Simulation summary

With SevenNet-0 (machine-learned potential), we obtain for rhombohedral Al4AsP3 (R-3m) an elastic tensor component C44 of 64.73 GPa, a Poisson's ratio (Voigt–Reuss–Hill average) of 0.283, a polycrystalline longitudinal elastic wave velocity v_l of 7.470 km s⁻¹, a polycrystalline shear wave velocity of 4.110 km s⁻¹ and a Θ_D (elastic) of 533.6 K.